Computed values

At the r²SCAN+D4 level, Bi₃GaPoTe₄ (space group P3m1, No. 156) shows a ΔHf of -0.2 eV/atom.

According to r²SCAN, Li2NiH6 (space group P42/mnm) (no spin) has a ΔHf of -0.1 eV/atom.

According to GGA-PBEsol, Co₂Ni₂Zn (space group I4/mmm, No. 139) has a ΔHf of -0.1 eV/atom.

According to GGA-PBEsol, TlSnF₃ (space group Cm, No. 8) has a ΔHf of -2.0 eV/atom.

According to r²SCAN, CoThN (space group Cmcm, No. 63) has a ΔHf of -0.9 eV/atom.

According to r²SCAN, Sm₄N (space group Pm-3m, No. 221) has a ΔHf of -0.5 eV/atom.

According to r²SCAN+D3, K4HgP2 (space group R-3m) has a ΔHf of -0.5 eV/atom.

According to r²SCAN+rVV10, CsMnAs (space group P4/nmm, No. 129) has a ΔHf of -0.7 eV/atom.

According to GGA-PBE, Ba₃Tm₂W₂O₁₂ (space group P-4m2, No. 115) has a ΔHf of -2.9 eV/atom.

At the HSE level, Hg₂TeI₂ (space group Cc, No. 9) shows a ΔHf of -0.4 eV/atom.

According to r²SCAN, LiAuTe (space group P6₃mc, No. 186) (treated as non-magnetic) has a ΔHf of -0.6 eV/atom.

At the GGA-PBE level, LiCrF₄ (space group I4₁md, No. 109) shows a ΔHf of -2.8 eV/atom.

At the GGA-PBE level, rubidium auride (RbAu) (space group Cmcm, No. 63) shows a ΔHf of -0.3 eV/atom.

According to r²SCAN, LiBi (space group P4/mmm, No. 123) (treated as non-magnetic) has a ΔHf of -0.4 eV/atom.

According to r²SCAN+rVV10, Tl5V2Cl9 (space group F222) has a ΔHf of -1.4 eV/atom.

According to r²SCAN, MnGe₄Te₅ (space group P3m1, No. 156) has a ΔHf of -0.1 eV/atom.

At the r²SCAN+rVV10 level, BaAu₂F₄ (space group P4/mmm, No. 123) shows a ΔHf of -2.2 eV/atom.

At the r²SCAN level, La₂Pt₂In (space group P4/mbm, No. 127) shows a ΔHf of -1.2 eV/atom.

At the r²SCAN level, BaMnO4 (space group I41/amd) shows a ΔHf of -2.1 eV/atom. Experimentally, BaMnO4 (Pnma) has a formation enthalpy of -282 kcal/mol, or -2.04 eV/atom.

According to r²SCAN, La₃NSe₃ (space group Pnma, No. 62) has a ΔHf of -2.2 eV/atom.

At the r²SCAN level, Sr(BF4)F (space group P21) shows a ΔHf of -3.6 eV/atom.

At the r²SCAN+rVV10 level, KLi₂WO₃F₃ (space group R3, No. 146) shows a ΔHf of -2.8 eV/atom.

At the HSE level, Be₃H₄Cl₂ (space group P1, No. 1) shows a ΔHf of -0.5 eV/atom.

At the rev-vdW-DF2 level, HfSeBr₂ (space group C2/m, No. 12) shows a ΔHf of -1.4 eV/atom.